DFT results

When VGaO₃ [No. 148] is calculated with HSE06 hybrid DFT, the formation enthalpy is -2.3 eV/atom. When NaLi₂AuI₄ [No. 121] is calculated with DFT (PBEsol), the formation enthalpy is -1.0 eV/atom. We ran optB88-vdW on YRhPtPd [Pmmm] and found that its formation enthalpy is -0.8 eV/atom. We ran RPA@r2SCAN on CuPdP [No. 216] and found that its formation enthalpy is -0.2 eV/atom. When AuGeP [No. 160] is calculated with PET-OMat-S (machine-learned potential), the formation enthalpy is 0.2 eV/atom. When Zn₄SeS₃Cl₄ [No. 1] is calculated with DFT (PBEsol), the formation enthalpy is -0.8 eV/atom. We ran LAK on NiRh₄Al₅ [No. 83] (remark: doubtful: it includes the strain energy of another functional's geometry) and found that its formation enthalpy is -1.0 eV/atom. When Hf₃STe₅ [No. 146] is calculated with r2SCAN+D3(BJ)+SOC (remark: doubtful: it includes the strain energy of another functional's geometry), the formation enthalpy is -1.1 eV/atom.